HSE03 gives the (10-10) surface of Ti4Ru (space group R-3m) (8.9 Å film) (remark: doubtful: it includes the strain energy of another functional's geometry) a surface energy of 2.46 J/m².
PET-OMat-S (machine-learned potential) predicts that NiMoP(010) surface (space group Pnma) (10.9 Å thick film) has a surface energy of 2.08 J/m².
DFT-HSE06 predicts that Sn₂ZnAg₆(110) surface (space group Immm) (8.5 Å thick film) (remark: doubtful: it includes the strain energy of another functional's geometry) has a surface energy of 0.40 J/m².
vdW-DF-cx gives PtIrBa₆(112̄0) surface (space group R3̄) (11.4 Å thick film) (remark: doubtful: it includes the strain energy of another functional's geometry) a surface energy of 0.55 J/m².